Calculated properties

Crystal & Symmetry & System & Theory & Remark & Result \\
\hline
lithium & - & (0001) thin film, approximately 15 Å thick & LDA & - & density of states within about 0.2 eV of the Fermi level 0.516 states/eV per atom \\
tetragonal Li$_2$AuSn$_2$ & I4$_1$/amd, tetragonal & - & BEEF-vdW & - & density of states within about 0.2 eV of the Fermi level 0.263 states/eV per atom \\
cubic PdHg & P2$_1$3, cubic & (001)-oriented surface, slab thickness = 7.8 Å & WC & - & density of states within about 0.2 eV of the Fermi level 0.350 states/eV per atom \\
Pd4Ag & Immm & (001) surface, 13.8 Å film & PBEsol & - & density of states within about 0.2 eV of the Fermi level 1.800 states/eV per atom \\
orthorhombic Zr$_3$SiO & Cmcm, orthorhombic & (100)-oriented surface, slab thickness = 3.5 Å & HSE12s & - & density of states within about 0.2 eV of the Fermi level 0.394 states/eV per atom \\
rhombohedral Ru$_5$Ni$_2$ & R$\bar{3}$m, rhombohedral & - & PBEsol & - & density of states within about 0.2 eV of the Fermi level 1.299 states/eV per atom \\
tetragonal ScPt$_2$Zn & P4/mmm, tetragonal & (110)-oriented surface, slab thickness = 9.3 Å & PBEsol & - & density of states within about 0.2 eV of the Fermi level 0.316 states/eV per atom \\
Ag4Cu & Cmcm & (100) surface, 4.0 Å film & HSEsol & doubtful & density of states within about 0.2 eV of the Fermi level 0.378 states/eV per atom \\
SrMg2Rh & Cmcm & - & PBEsol & - & density of states within about 0.2 eV of the Fermi level 0.499 states/eV per atom; shear modulus (Hill average) 24.93 GPa; Young's modulus (Hill average) 62.54 GPa; Poisson's ratio (Hill average) 0.255; longitudinal speed of sound in a polycrystal 4.252 km/s; transverse speed of sound in a polycrystal 2.440 km/s \\
monoclinic Ti$_4$CoAl$_3$ & Cm, monoclinic & (010)-oriented surface, slab thickness = 6.0 Å & HSE06 & - & density of states within about 0.2 eV of the Fermi level 0.567 states/eV per atom \\
hexagonal MgPdGa & P$\bar{6}$2m, hexagonal & (10$\bar{1}$0)-oriented surface, slab thickness = 21.3 Å & PBEsol & - & density of states within about 0.2 eV of the Fermi level 0.355 states/eV per atom \\
monoclinic MgNi$_6$In$_5$ & C2/m, monoclinic & (100)-oriented surface, slab thickness = 19.6 Å & r2SCAN+rVV10 & - & density of states within about 0.2 eV of the Fermi level 0.530 states/eV per atom \\
tetragonal FeRh$_2$Al$_3$ & P4/mmm, tetragonal & (110)-oriented surface, slab thickness = 4.1 Å & PBEsol+SOC & - & density of states within about 0.2 eV of the Fermi level 0.531 states/eV per atom; largest spin moment on one atom 2.223 μB; largest orbital moment on one atom, in size 0.056 μB \\
rhombohedral VB$_3$ & R$\bar{3}$m, rhombohedral & - & HSE06 & - & density of states within about 0.2 eV of the Fermi level 0.108 states/eV per atom \\
tetragonal ZrGa$_2$Al & I$\bar{4}$m2, tetragonal & (100)-oriented surface, slab thickness = 5.8 Å & HSE06 & - & density of states within about 0.2 eV of the Fermi level 0.573 states/eV per atom \\
tetragonal BaZn$_2$InSn & P4/nmm, tetragonal & - & r2SCAN+SOC & - & density of states within about 0.2 eV of the Fermi level 0.322 states/eV per atom \\
tetragonal ordered In$_{0.6}$Ga$_{0.4}$Te & I4/mmm, tetragonal & - & HSEsol & - & density of states within about 0.2 eV of the Fermi level 0.376 states/eV per atom \\
Rh$_4$Pt$_5$ & - & (110) thin film, thickness ≈ 12 Å, indexed as {100} in the underlying cubic cell & HSE06 & - & density of states within about 0.2 eV of the Fermi level 1.088 states/eV per atom \\
rhombohedral Nb$_2$CSb & R$\bar{3}$m, rhombohedral & (11$\bar{2}$0)-oriented surface, slab thickness = 8.2 Å & BLYP & - & density of states within about 0.2 eV of the Fermi level 0.796 states/eV per atom \\
rhombohedral Ba$_2$MgAu$_6$Al & R$\bar{3}$m, rhombohedral & - & HSE06 & - & density of states within about 0.2 eV of the Fermi level 0.383 states/eV per atom \\
monoclinic Ca$_3$Co$_4$Ga$_2$ & C2/m, monoclinic & (010)-oriented surface, slab thickness = 6.1 Å & HSE06 & - & density of states within about 0.2 eV of the Fermi level 0.232 states/eV per atom; spin polarisation near the Fermi level 84.04 %; largest spin moment on one atom 1.854 μB \\
monoclinic Ta$_2$RuPt & C2/m, monoclinic & (001)-oriented surface, slab thickness = 14.5 Å & HSE06 & - & density of states within about 0.2 eV of the Fermi level 0.577 states/eV per atom \\
Nb2PtAl3 & P63/mmc & (10-10) surface, 13.5 Å film & r2SCAN & - & density of states within about 0.2 eV of the Fermi level 0.467 states/eV per atom \\
tetragonal NaPoSe$_2$ & I4$_1$/amd, tetragonal & (101)-oriented surface, slab thickness = 5.3 Å & LDA & - & density of states within about 0.2 eV of the Fermi level 0.418 states/eV per atom \\
hexagonal YPd$_2$Sn & P6$_3$/mmc, hexagonal & - & optB86b-vdW & - & density of states within about 0.2 eV of the Fermi level 0.492 states/eV per atom \\
ordered Ta$_{1.5}$Nb$_{0.5}$Mn & - & (110) thin film, thickness ≈ 9 Å, indexed as {110} in the underlying cubic cell & PBEsol & - & density of states within about 0.2 eV of the Fermi level 1.070 states/eV per atom \\
Y$_3$Cu$_2$Zn$_4$ & - & (001) thin film, thickness t ≈ 8 Å (ordered-cell indices), Lu substitution at the outermost Y sites & r2SCAN & - & density of states within about 0.2 eV of the Fermi level 0.865 states/eV per atom \\
LaPdSn2 & Cmcm & (100) surface, 4.5 Å film & HISS & - & density of states within about 0.2 eV of the Fermi level 0.453 states/eV per atom \\
tetragonal TiPd$_2$Zn$_3$ & P4mm, tetragonal & - & BEEF-vdW & - & density of states within about 0.2 eV of the Fermi level 0.537 states/eV per atom; spin polarisation near the Fermi level -7.80 %; largest spin moment on one atom 0.412 μB \\
Zr$_2$PdH$_2$ & - & (100) thin film, approx. thickness 8 Å, O instead of the outermost H & PBEsol & - & density of states within about 0.2 eV of the Fermi level 0.588 states/eV per atom \\
hexagonal close-packed nickel & - & (10$\bar{1}$1)-oriented surface, slab thickness = 3.7 Å & r2SCAN & - & density of states within about 0.2 eV of the Fermi level 1.328 states/eV per atom; spin polarisation near the Fermi level -79.75 %; largest spin moment on one atom 0.962 μB \\
orthorhombic HfTa$_3$Si$_2$ & Fmm2, orthorhombic & - & r2SCAN+SOC & - & density of states within about 0.2 eV of the Fermi level 0.525 states/eV per atom \\